First-principles data

crystal; symmetry; case; method; IP (HSE06) [eV]; electron affinity (EA) from the HSE06 hybrid functional [eV]
F5Li2NbO; Cm; (1 0 -1)-oriented surface, against: InP; HSE06, as a correction to r2SCAN+rVV10; 10.34; 4.24